Task: estimate the r2SCAN meta-GGA result for a (100) film of AlCu (about 9 Å thick, with Ti for the outermost Al).
Answer: electronic density of states near the Fermi level (within about 0.2 eV) 0.420 states/eV per atom

Task: estimate the PBE+D3(BJ) result for rhombohedral In4SiGe3O14 [R-3m] (remark: doubtful: it includes the strain energy of another functional's geometry).
Answer: E_form -1.83 eV/atom

Q: What does optB86b-vdW give for trigonal TiMoC(11-20) [P3m1] (7.5 Å thick film)?
A: The electronic density of states near the Fermi level (within about 0.2 eV) is 0.770 states/eV per atom.

Task: estimate the DFT (PBEsol) result for tetragonal zirconia.
Answer: lattice constant a 3.587 Å, unit cell dimension c 5.176 Å, ρ 6.145 g/cm³, mean NN distance 2.077 Å and smallest interatomic separation 2.077 Å
Experimentally, it has a = 5.11 Å (tetragonal, face-centred fluorite-type cell) and a density of 6.1 g/cm³ (tetragonal, high-temperature form).